[DFT-r2SCAN] Mg8Pd2Cu in C2/m, No. 12: width of hyperbolic range = 0.00 eV, mean interband ε2 from 800 to 2500 nm = 42